Computed values

half-Heusler VRuSb [F-43m], (110) surface, 8.4 Å film / HISS / electron affinity χ: 4.0 eV
(11-20)-oriented rhombohedral perovskite BaCeO3 surface, slab thickness = 12.5 Å / r2SCAN / specific surface energy: 0.9 J m-2
trigonal LiRhSe2 [#164] / MS2 (remark: doubtful) / CBM effective mass: 0.54 m_e
rhombohedral InS6Ti3 [#148], scandium-on-indium substitution, 1/4 substitution / r2SCAN+rVV10 / ΔE_sub: -3.6 eV
hexagonal NiSn [#194] / r2SCAN / density of states within about 0.2 eV of the Fermi energy: 0.494 states/eV per atom / average Fermi velocity: 7.312 10⁵ m/s
Sr2Pt3AgAl4 [P-4m2], neutral Al vacancy (site 2 of 3), 30-atom cell, from the pure elements / OFR2 (remark: doubtful: it includes the strain energy of another functional's geometry) / E_f: 2.1 eV
cubic HgMgTlY [#216] / PBEsol / modulus of rigidity (Hill average): 21.52 GPa / E_Hill: 57.88 GPa / elastic stiffness constant C11: 85.09 GPa / elastic stiffness constant C12: 50.81 GPa / elastic stiffness constant C44: 25.05 GPa / VRH Poisson's ratio: 0.345
Cu4Ge2SeS5 [P1] / HSE06 / CBM effective mass: 0.18 m_e
monoclinic ordered TiPtS1.5Se2.5 [#6], chlorine-on-sulfur substitution (site 3 of 3), 8.33% Cl substitution / rVV10 / density of states within about 0.4 eV of the Fermi energy: 0.397 states/eV per atom
Sc3GeTe2 [Fddd], (001) surface, 12.0 Å film / r2SCAN+SOC / electron work function: 3.7 eV
rhombohedral ordered InP0.25Sb0.75 [#160], neutral antimony interstitial, vs. pure elements, 32 atoms/cell / TM (remark: doubtful: it includes the strain energy of another functional's geometry) / E_f: 1.7 eV
tetragonal NbSe4Y [#88] / vdW-DF / hole effective mass (harmonic mean over directions): 0.890 m_e
monoclinic ordered Na2Al0.5Ga0.5F5 [#12] / HSE06 / calculated band-gap energy: 8.1 eV
(010)-oriented orthorhombic Ga2InP2Sb surface [#44], slab thickness = 10.3 Å / optB88-vdW / electron affinity χ: 4.3 eV
(110)-oriented tetragonal Ni4Zn surface [#87], slab thickness = 3.9 Å / MACE-MPA-0 (machine-learned potential) / specific surface energy: 2.4 J m-2
(11-20)-oriented rhombohedral C4MoTaZr2 surface [#160], slab thickness = 4.8 Å / optB88-vdW / electron work function: 4.0 eV
trigonal PdTe4Ti [#164], lead-on-titanium substitution, 1/4 substitution / r2SCAN+rVV10 / density of states within about 0.4 eV of the Fermi energy: 0.396 states/eV per atom
triclinic ordered GaTe0.5Se0.375S0.125 [#1], neutral selenium vacancy (site 3 of 3), cell size N_atoms = 32 / HSE06+D3(BJ) / calculated maximum gap around the Fermi energy: 0.997 eV / calculated gap between the highest occupied and lowest unoccupied levels: 0.997 eV
orthorhombic ordered PbSe0.5Te0.5 [#31] / LDA (remark: doubtful: it includes the strain energy of another functional's geometry) / ΔEf: -0.4 eV atom⁻¹
(11-20)-oriented rhombohedral AsGa2In2N3 surface [#160], slab thickness = 5.3 Å / rev-vdW-DF2 / ionisation energy: 5.1 eV
monoclinic AlInMgO4 [#8], neutral oxygen vacancy (next to 1 Al, 1 In and 2 Mg), vs. pure elements, 28 atoms/cell / SevenNet-l3i5 (machine-learned potential) / E_f: 4.5 eV
monoclinic Ag2AuRbSe2 [#12] / AM05 / CBM effective mass: 0.38 m_e
tetragonal AgHfZr [#123] / PET-MAD-S 1.6 (machine-learned potential) / lowest optical phonon frequency at Γ (imaginary shown as negative): 67.84 cm^-1
trigonal La3O8 [#162] / PBEsol / average volume per atom: 17 Å3/atom